PBEsol predicts that RP Ca$_{3}$Zr$_{2}$O$_{7}$ ((001) film at -2% biaxial strain, space group Cmc21, the ideal Ruddlesden-Popper cell's axes a ≤ b) (remark: not checked against measurements) has a unit-cell dimension a of 3.942 Å, a lattice constant b of 3.942 Å, a unit-cell edge length c of 20.066 Å, a unit-cell volume per formula unit (V/Z) of 155.92 Å³ and a ⟨B–X–B⟩ angle (B = octahedral cation, X = bridging anion) of 144.7 °.